Simulation summary

With HSE, we obtain for Dy$_{3}$Zn$_{3}$Si$_{2}$Ge (P$\bar{6}$2m, No. 189) a calculated band gap of 0.00 eV.
With GGA-PBEsol, we obtain for PbReF$_{6}$ (R$\bar{3}$, No. 148) a lattice constant a of 5.529 Å, a lattice constant c of 15.65 Å, a density of 6.101 g/cm³ and a mean distance to the nearest neighbour of 2.018 Å.